## MgTl2S4 (R-3m), on the lattice of MgTl2Se4
LDA results
remark: doubtful: the gap is so narrow that the bands may be crossed or inverted
calculated smallest direct gap: 0.139 eV

## Pt2Ir2Pb4C3N (No. 69)
HSE06 results
calculated band gap: 0.00 eV